Simulation summary

Q: What does HSE06 (partly with r2SCAN force constants) + T-matrix and Boltzmann transport give for interstitial F in MgO (Fm-3m) (charge -1, no free-carrier scattering, 1e20 defects/cm³) (remark: the same calculation in r2SCAN missed its lab check on dopants that give free carriers; the defect's scattering is probably a little low; may not be converged in the phonon mesh)?
A: The phononic thermal conductivity k_ph at 200 K is 48.6 W/(m·K), the phononic thermal conductivity k_ph at 400 K is 28.3 W/(m·K) and the phononic thermal conductivity k_ph at 600 K is 19.3 W/(m·K).

Task: estimate the r²SCAN result for a Ga atom (bonded to 5 O; 3.25 Å from the defect) at interstitial H (charge -1; as a hydroxyl; nearest metals Zn at 2.3 Å, Zn at 2.5 Å, Zn at 2.6 Å, In at 2.7 Å and Ga at 3.3 Å) in amorphous InGaZnO4 (remark: such values missed their lab check; a learned potential made the glass; it may ionize in a larger cell; metals trap two of the electrons, and in HSE06 such forms are almost never as stable as charge +1).
Answer: ⁷¹Ga quadrupole coupling constant (C_Q) 11.3 MHz and EFG tensor asymmetry 0.72

Q: What does r2SCAN+rVV10//rev-vdW-DF2 give for Ru(0001) carrying a 1,3-cyclohexadiene adlayer (1.02 nm² cell, chd: 1,3-cyclohexadiene) (remark: not checked against measurements; at best metastable in rev-vdW-DF2)?
A: The average binding energy per adsorbate at 1.0 per nm², with negative meaning bound is -2.89 eV.

Q: What does r2SCAN+rVV10 give for the reaction O-H* + MoCp2H2 → O-MoH(C5H5)2* + H2 (MoCp2H2 = bis(cyclopentadienyl)dihydridomolybdenum) at a full inhibitor layer of bis(dimethylamino)dimethylsilane (bound by SiMe2(NMe2)2 + H* → SiC4H12N* + C2H7N; 2.1 per nm²), less one molecule per cell, on a-SiO2 slab with 4.1 surface OH per nm² (cell footprint 1.45 nm²) (remark: not checked against measurements; one patch of a glass that a learned potential made; the reference layer relaxed to a lower form; the slab has a lower form)?
A: The reaction energy from the separated reactants to the adsorbed products is -0.20 eV and the reaction energy from the separated reactants to the separated products is -0.12 eV.

Task: estimate the a mean-field microkinetic model on r2SCAN+rVV10//rev-vdW-DF2 (worse than guessing on published processes) result for the (MeCp)Ir(CHD)–purge–H2O2–purge sequence for thermal ALD of Ir on Ir(111) (doses: 10 Pa for 2 s then 100 Pa for 10 s, with 5 s purges, chd: 1,3-cyclohexadiene) (remark: this model missed its lab check; the model has no sink for the precursor's carbon, so any that stays limits growth).
Answer: T_low of the atomic layer deposition window, scanned from 50 to 400 °C 250 °C

Task: estimate the r2SCAN + SOC result for In2RhLi (Fm-3m, #225) (remark: not checked against measurements).
Answer: e-ph coupling constant 0.379, transport lambda from the Eliashberg transport spectral function, 2∫α²_trF(ω)/ω dω 0.390 and logarithmic mean phonon energy, ω_log 11.5 meV

Task: estimate the ωB97M-V//ωB97X-D3(BJ) result for the gas-phase dissociation WMe4⁻ → WMe3 + CH3⁻ (remark: not checked against measurements).
Answer: energy change on dissociation at 0 K 3.09 eV

Task: estimate the PBEsol + Landauer transport result for fcc-Cu(111)/rs-TiN(001)/fcc-Cu(111) with a 2-atomic-layer TiN film (written from the bottom layer up, lattice-matched with 5:3:5 surface cells, strains up to 2.3%, close-packed rows misoriented by 14° at the lower interface and 14° at the upper, upper lead in the same crystal orientation as the lower) (remark: the same calculation in r2SCAN missed its lab check on sharp joins of pure metals; an idealized interface).
Answer: specific resistance (resistance × area) 1.24 fΩ m², R̄ 58.0 % and conductance per area from the Landauer formula 0.4690 ×10¹⁵ S/m²

Q: What does r2SCAN+rVV10 give for BF3 on the hydroxylated (0001) surface of hexagonal La2O3 carrying 10.0 OH groups per nm² (adsorbed as the whole molecule, 0.83 per square nanometre) (remark: not checked against measurements; one of several forms of this termination; the surface is metastable, as it has a lower form)?
A: The energy of adsorption, negative when adsorption is favorable is -2.47 eV.

Task: estimate the BEEF-vdW on rescaled rev-vdW-DF2 geometries result for the δ-Ni2Si(100) slab in which one Ni atom 4.4 Å below the Ni-terminated surface is replaced by Ga (lattice parameters b < a < c) (remark: the same calculation in rev-vdW-DF2 missed its lab check on pure metals; the clean slab may be magnetic).
Answer: formation energy of substitutional Ga on the Ni site relative to GaH3(g) − 3/2 H2(g) and ferromagnetic Ni(s) 0.09 eV

Q: What does transition-state theory on rev-vdW-DF2//r2SCAN+rVV10 give for the reaction RuO4 → RuO3* + O* at a full inhibitor layer of pyridine (bound by pyridine → C5H4N* + ½ H2; 4.5 per nm²) on bare TiN(100) (1.78 nm² cell, gas at 10 Pa) (remark: not checked against measurements; from a constrained structure, not a true saddle; its electronic state is in doubt; other bonds change too; with estimated vibrations)?
A: The lg(k_rev/s⁻¹), T = 250 °C is -3.5.

Task: estimate the transition-state theory on r2SCAN+rVV10 result for the reaction GeH3* + H* → GeH2* + H2(g) (elimination from an adsorbed fragment; the group's H leaves with the other site's H) at two bonded surface atoms (Si-GeH3 and Si-H) on otherwise H-covered Si(110) (1.25 nm² cell) (remark: not checked against measurements; may be too high, as the path was followed without spin).
Answer: log₁₀ of the first-order rate constant for barrier crossing at 400 °C, in s⁻¹ -4.6, log₁₀ of the first-order rate constant for barrier crossing at 600 °C, in s⁻¹ -0.5, log₁₀ of the first-order rate constant for barrier crossing at 800 °C, in s⁻¹ 2.0 and log₁₀ of the first-order rate constant for barrier crossing at 1000 °C, in s⁻¹ 3.8

Task: estimate the HISS result for a single N-for-O substitution in amorphous-phase In2O3 (mean across sites) (remark: a learned potential made the glass; not checked against measurements, and a related check on crystals missed).
Answer: E_c − ε(1+/1-) 0.73 eV and ε(1+/1-) − E_v 2.21 eV

Task: estimate the r²SCAN result for Si_N-V_N in beta-Si3N4 (P63/m, #176) (charge state +2, N site with 3 Si neighbours at 1.73–1.74 Å and N site with 3 Si neighbours at 1.73 Å) (remark: such values missed their lab check).
Answer: N 1s binding energy shift relative to defect-free bulk in the initial-state approximation (single atom 3.6 Å from the defect centre) 1.27 eV, N 1s binding energy shift relative to defect-free bulk in the initial-state approximation (single atom 3.8 Å from the defect centre) 1.18 eV, N 1s binding energy shift relative to defect-free bulk in the initial-state approximation (single atom 4.1 Å from the defect centre) 1.08 eV and N 1s binding energy shift relative to defect-free bulk in the initial-state approximation (single atom 5.6 Å from the defect centre) 2.33 eV

Task: estimate the RPBE//rev-vdW-DF2 result for the reaction MoO2Cl2* → MoO2Cl* + Cl* on Si-terminated tetragonal MoSi2(112) precovered with 4.8 Cl per nm² (1.24 nm² cell) (remark: the surface itself rearranges; the layer rearranges into a higher form than its reference, and a lower one may exist).
Answer: transition-state energy relative to the gas-phase reactant 1.28 eV and change in transition-state energy from the clean surface, with both energies relative to the gas 2.48 eV

Q: What does HSE give for a Cr_Ge center in diamond-cubic Ge (remark: a further charge may be stable; this method missed its lab check)?
A: The highest stable charge q is 0.00 e and the lowest stable net charge is -1 e.

Q: What does r2SCAN+rVV10 give for an F atom (bonded to Al of the surface; one of 2 alike) of reacted NF3 (split into NO (with O from the slab, with no bond to the surface) and 3 × F (on Al)) on amorphous Al2O3 with 7.2 F per nm² (coverage 0.90 per nm²) (remark: one small patch, and a learned potential made the glass; the surface is metastable, as it has a lower form; other products may be lower)?
A: The fluorine–aluminum bond distance to the surface is 1.74 Å and the Δz above the uppermost heavy atom of the adsorbate-free surface is -0.1 Å.

Task: estimate the RPBE result for an O vacancy near the interface of nitrided SiO2 on Si(001) (1.1 Å into the Si from interface 1, total charge 0, reaction: Si-Si + H2 → Si-H + H-Si) (remark: one path at one site in one model; not checked against measurements).
Answer: activation barrier in the forward direction 1.80 eV, reverse barrier 1.44 eV and reaction energy 0.36 eV

Q: What does HSE06 on r2SCAN+rVV10 geometries give for an unsupported 2-cation-layer (010) slab cleaved from ferroelectric o-HfO2 (Pca21) (P ∥ c, 2 H2O(ads) per face, 26 Å² cell) (remark: not checked against measurements)?
A: The total energy referenced to the bulk monoclinic (P21/c) crystal and isolated H2O molecules at T = 0 K is 50.2 meV per cation and the parent-crystal ΔE vs. bulk monoclinic (P21/c) is 72.4 meV per cation.

Task: estimate the r2SCAN+rVV10 result for SmAlO3 with the perovskite structure (Pnma (No. 62), relaxed to zero stress) (remark: not checked against measurements).
Answer: mean Sm–X distance (X = bonded atom) 2.493 Å, shortest Sm–ligand distance 2.329 Å, effective coordination number (ECoN) of Sm 8.8, largest Sm displacement magnitude u_max from ideal positions 0.14 Å, mean Al–X distance (X = bonded atom) 1.893 Å and shortest Al–ligand distance 1.890 Å

Q: What does r²SCAN give for O_i in a-Ga2O3 (site geometry at q = 0: peroxide, O(1)–Ga 1.95, 1.97 Å, O(2)–Ga 1.91, 2.03 Å, E_F = E_C, ½O2 reference) (remark: a learned potential made the glass; not checked against measurements, and a related check on crystals missed; a single hole may be bound too weakly; one site in one model)?
A: The defect formation energy, q = -1 is -0.52 eV.

Task: estimate the r²SCAN result for InGaZnO4 (R3m) containing 1.4×10²¹ cm⁻³ of Sn_Ga defects (11.1% of Ga sites) (ordered uncharged dopants in a crystal with separate gallium and zinc layers, r2SCAN-optimized lattice of the undoped material, spin-orbit effects ignored) (remark: the same calculation in HSE06 missed its lab check).
Answer: theoretical energy gap change of the dopant-free host with an equal number of excess electrons in a homogeneous neutralizing background -0.002 eV, upward shift of the absorption onset energy (pristine host, same electron density, uniform neutralising background) 1.355 eV, electron optical mass in the jellium-doped pure host at equal carrier density 0.465 mₑ and Drude plasma frequency of the pristine host with the same electron concentration and a uniform compensating background 2.01 eV

Q: What does ωB97X-D3(BJ) give for gaseous SnH2(NCMe) (name: (acetonitrile)dihydridotin)?
A: The Sn–H distance (center to ligand) is 1.765 Å, the Sn–N distance is 2.388 Å, the H–Sn–H valence angle is 92 degrees and the θ_H-Sn-N is 85 degrees.

Q: What does GGA-PBEsol give for randomly placed interstitial N atoms in Cu (Fm-3m) (5.8 per 100 lattice sites)?
A: The DOS at E_F is 0.32 states/(eV atom).